Calculated properties

Q: What does RPBE on r2SCAN geometries give for dissolved Pt in W2C (P-31m) (rich limits set by the pure elements or spontaneous vacancies, ignoring other compounds) (remark: the same calculation in r2SCAN missed its lab check)?
A: The activation energy for W-vacancy-mediated diffusion at equilibrium under W-rich conditions, referenced to the most stable site is 3.95 eV and the equilibrium activation energy Q for diffusion via W vacancies in the C-rich limit, measured from its lowest-energy site is 3.90 eV.